Task: estimate the DFT (r2SCAN) result for palladium in an interstitial position (Pd_i) in yttrium aluminum garnet (Y3Al5O12) (remark: the spin is unsure; a lower state may be missing).
Answer: on-site magnetic moment of Pd in the +1 charge state, integrated over the PAW sphere 0.67 μ_B